Task: estimate the PBEsol (partly with r²SCAN force constants) + T-matrix and Boltzmann transport result for an Au_Al center in corundum (Al₂O₃) (charge +2, no free-carrier scattering, 1e20 defects/cm³, averaged over directions) (remark: the same calculation in r2SCAN missed its lab check on dopants that give free carriers; may not be converged in the phonon mesh).
Answer: lattice thermal conductivity at 300 K with defect scattering from the mass difference only 25.7 W/(m K)

Task: estimate the HSE06 (partly with r²SCAN force constants) + T-matrix and Boltzmann transport result for a Zn_C center in 4H-SiC (4H polytype, hexagonal (h) C site, charge +1, 3 unpaired electrons, no free-carrier scattering, averaged over directions) (remark: the same calculation in r2SCAN missed its lab check on dopants that give free carriers; the defect's scattering is probably a little low; leaves out scattering by the defect's spin or reorientation; from a small supercell, whose images affect the defect strongly).
Answer: lattice thermal conductivity κ_L (300 K, 1e17 defects/cm³) 466 W/(m K), phonon thermal conductivity at 300 K and a defect density of 1 × 10¹⁸ cm⁻³ 435 W/(m K), lattice thermal conductivity κ_l (300 K, 1e19 defects/cm³) 340 W/(m K) and lattice thermal conductivity κ_L (300 K, 1e20 defects/cm³) 174 W/(m K)

Q: What does r²SCAN + T-matrix and Boltzmann transport give for a Sn_Ga center in beta-Ga₂O₃ (space group C2/m, #12) (octahedral Ga site, charge +1, no free-carrier scattering, 1e20 defects/cm³, axes b < c < a) (remark: this method missed its lab check on dopants that give free carriers; the defect's scattering is probably a little low)?
A: The κ_L along a at 300 K is 13.5 W/(m K), the κ_ph (∥ b, T = 300 K) is 21.7 W/(m K) and the lattice contribution to the thermal conductivity normal to both the a and b axes at 300 K is 17.5 W/(m K).

Q: What does HSE06 (partly with r²SCAN force constants) + T-matrix and Boltzmann transport give for W on Ge's site in zinc-blende GeSi (space group F-43m) (ordered model, neutral, 2 unpaired electrons) (remark: the same calculation in r2SCAN missed its lab check; leaves out scattering by the defect's spin or reorientation; from a small supercell, whose images affect the defect strongly; the real, disordered material conducts heat much less well)?
A: The lattice thermal conductivity κ_L (300 K, 1e17 defects/cm³) is 131 W/(m K), the phonon thermal conductivity at 300 K and a defect density of 1 × 10¹⁸ cm⁻³ is 122 W/(m K), the lattice thermal conductivity κ_l (300 K, 1e19 defects/cm³) is 89.4 W/(m K), the lattice thermal conductivity κ_L (300 K, 1e20 defects/cm³) is 42.2 W/(m K) and the lattice thermal conductivity at 300 K for a defect concentration of 1 × 10²¹ cm⁻³ is 14.6 W/(m K).

Q: What does r²SCAN + T-matrix and Boltzmann transport give for interstitial Pt in diamond cubic Si (space group Fd-3m) (neutral, 1e20 defects/cm³) (remark: this method missed its lab check; rough, as an atom is too loosely held to be harmonic)?
A: The LTC at 300 K with the defect modelled as massless and altering only the interatomic force constants is 95.7 W/(m K).

Task: estimate the PBEsol (partly with r²SCAN force constants) + T-matrix and Boltzmann transport result for a Cr_C center in diamond (C) (neutral, 2 unpaired electrons) (remark: the same calculation in r2SCAN missed its lab check; leaves out scattering by the defect's spin or reorientation; from a small supercell, whose images affect the defect strongly).
Answer: lattice thermal conductivity κ_L (300 K, 1e17 defects/cm³) 2290 W/(m K), phonon thermal conductivity at 300 K and a defect density of 1 × 10¹⁸ cm⁻³ 2150 W/(m K), lattice thermal conductivity κ_l (300 K, 1e19 defects/cm³) 1510 W/(m K) and lattice thermal conductivity κ_L (300 K, 1e20 defects/cm³) 570 W/(m K)

Q: What does PBEsol (partly with r²SCAN force constants) + T-matrix and Boltzmann transport give for a Pd_Ge center in Ge (neutral, 1e20 defects/cm³) (remark: the same calculation in r2SCAN missed its lab check; the change in the bonds probably reaches beyond the atoms calculated; rough, as its electronic state depends on the k-points; the host's gap nearly or wholly closes in this functional; rough, as an atom is too loosely held to be harmonic; the force constants are rough)?
A: The lattice thermal conductivity at 300 K with defect scattering from the mass difference only is 46.7 W/(m K) and the phonon thermal conductivity at 300 K with defect-induced force-constant changes but no mass difference is 15.5 W/(m K).

Task: estimate the PBEsol (partly with r²SCAN force constants) + T-matrix and Boltzmann transport result for a Sc_Si center in β-Si₃N₄ (charge -1, no free-carrier scattering, 1e20 defects/cm³, averaged over directions) (remark: the same calculation in r2SCAN missed its lab check on dopants that give free carriers; the defect's scattering is probably a little low; this method makes the pure crystal's conductivity far too high).
Answer: lattice thermal conductivity κ_L at 300 K for a boundary mean free path of 20 nm 15.9 W/(m K), lattice thermal conductivity κ_L at 300 K for a boundary mean free path of 100 nm 28.2 W/(m K) and lattice thermal conductivity κ_L at 300 K for a boundary mean free path of 1000 nm 45.0 W/(m K)

Task: estimate the r²SCAN + T-matrix and Boltzmann transport result for a Zn_In center in indium arsenide (InAs) (charge -1, no free-carrier scattering, 1e20 defects/cm³) (remark: this method missed its lab check on dopants that give free carriers; the change in the bonds probably reaches beyond the atoms calculated; the host's gap nearly or wholly closes in this functional).
Answer: lattice thermal conductivity at 300 K with defect scattering from the mass difference only 21.6 W/(m K)

Q: What does HSE06 (partly with r²SCAN force constants) + T-matrix and Boltzmann transport give for a Fe_In center in zinc indium gallium oxide (ZnInGaO₄) (space group R3m, #160) (ordered model, neutral, 5 unpaired electrons, averaged over directions) (remark: the same calculation in r2SCAN missed its lab check; leaves out scattering by the defect's spin or reorientation; the real, disordered material conducts heat much less well)?
A: The lattice thermal conductivity κ_L (300 K, 1e17 defects/cm³) is 25.4 W/(m K), the phonon thermal conductivity at 300 K and a defect density of 1 × 10¹⁸ cm⁻³ is 25.4 W/(m K), the lattice thermal conductivity κ_l (300 K, 1e19 defects/cm³) is 25.2 W/(m K), the lattice thermal conductivity κ_L (300 K, 1e20 defects/cm³) is 24.1 W/(m K) and the lattice thermal conductivity at 300 K for a defect concentration of 1 × 10²¹ cm⁻³ is 18.7 W/(m K).

Q: What does HSE06 (partly with r²SCAN force constants) + T-matrix and Boltzmann transport give for a Hf_Ga center in gallium nitride (GaN) (charge +1, no free-carrier scattering, 1e20 defects/cm³) (remark: the same calculation in r2SCAN missed its lab check on dopants that give free carriers; the defect's scattering is probably a little low; from a small supercell, whose images affect the defect strongly)?
A: The phonon thermal conductivity normal to the c-axis at 300 K is 109 W/(m K) and the phonon thermal conductivity parallel to the c-axis at T = 300 K is 103 W/(m K).

Task: estimate the HSE06 (partly with r²SCAN force constants) + T-matrix and Boltzmann transport result for Li on Be's site in wurtzite BeO (space group P63mc) (charge -1, no free-carrier scattering, averaged over directions) (remark: the same calculation in r2SCAN missed its lab check on dopants that give free carriers; the defect's scattering is probably a little low).
Answer: lattice thermal conductivity κ_L (300 K, 1e17 defects/cm³) 382 W/(m K), phonon thermal conductivity at 300 K and a defect density of 1 × 10¹⁸ cm⁻³ 380 W/(m K), lattice thermal conductivity κ_l (300 K, 1e19 defects/cm³) 359 W/(m K), lattice thermal conductivity κ_L (300 K, 1e20 defects/cm³) 250 W/(m K) and lattice thermal conductivity at 300 K for a defect concentration of 1 × 10²¹ cm⁻³ 107 W/(m K)